Calculated properties

[r²SCAN] Ba₃Au (11-20) [R-3m, No. 166], 9.2 Å film: N(E) within ~0.2 eV of E_F = 1.387 states/eV per atom
[GGA-PBEsol] ordered SrMgSi₀.₅Ge₀.₅ [P4mm, No. 99], neutral vacancy on the strontium sublattice (V_Sr) (next to 4 Ge, 4 Mg and 1 Si), 24-atom cell: N(E) within ~0.4 eV of E_F = 0.353 states/eV per atom
[r²SCAN] WCo₂Ni (100) [I4/mmm, No. 139], 5.4 Å film: N(E) within ~0.2 eV of E_F = 1.509 states/eV per atom
[HSE06+D3(BJ)] TiSnTaS₆ [Cm, No. 8], neutral vacancy on the sulfur sublattice (V_S) (next to 1 Ta and 2 Ti), 27-atom cell, from the pure elements (remark: doubtful: it includes the strain energy of another functional's geometry): E_form = 3.03 eV
[r²SCAN] Pt₃Pd₂ (110) [I4/mmm, No. 139], 3.9 Å film: surface energy γ = 1.99 J/m^2
[GGA-PBEsol] La3InO [R-3m]: N(E) within ~0.4 eV of E_F = 0.708 states/eV per atom
[GGA-PBEsol] Ba₂CaTi₃F₁₈ [Immm, No. 71]: average volume per atom = 20.2 A^3/atom
[rVV10] beta-GaS [P63/mmc], Fe substituting for Ga, 1 in 16 (remark: doubtful): substitution energy E_sub = 1.79 eV
[r2SCAN+D3(BJ)-ATM+SOC] La₂Pd₃AuAs₄ [P-4m2, No. 115], neutral gold antisite on the palladium site (Au_Pd) (4-fold site), 30-atom cell: N(E) within ~0.4 eV of E_F = 0.348 states/eV per atom
[HSE] MgIrRhAl [F-43m, No. 216], neutral vacancy on the aluminum sublattice (V_Al), 32-atom cell: N(E) within ~0.4 eV of E_F = 0.293 states/eV per atom
[r²SCAN] NiCu₂Al [P4/mmm, No. 123], indium replacing aluminum (In_Al), 1 in 8: a-axis lattice constant = 3.555 angstrom, c-axis lattice parameter = 3.748 angstrom, mean distance between the dopant and its 12 nearest neighbours = 2.627 angstrom, ΔV_atom/V_atom = 1.916 %
[HISS] In2SeS, neutral In vacancy (next to 1 In, 2 S and 1 Se) in a sheet, 32-atom cell: computed widest DOS gap near the Fermi level E_F = 2.335 eV, net spin magnetization integrated over the cell = 1 μB, largest local spin magnetic moment μ_spin = 0.333 μB
[SG4] V7W6 [R-3m]: N(E) within ~0.4 eV of E_F = 0.863 states/eV per atom
[MACE-MPA-0 (machine-learned potential)] Li₂Ba₂SbBi [P-6m2, No. 187], arsenic replacing bismuth (As_Bi), 1 in 4: substitution energy E_sub = -0.27 eV
[AM05] TiCo₂NiSi₂ [P2₁/m, No. 11], neutral carbon interstitial (Cᵢ), 24-atom cell: N(E) within ~0.4 eV of E_F = 0.619 states/eV per atom
[HSE] Mg8Pt2Bi3 [Cmmm], neutral Mg-on-Pt antisite, 26-atom cell: N(E) within ~0.4 eV of E_F = 0.304 states/eV per atom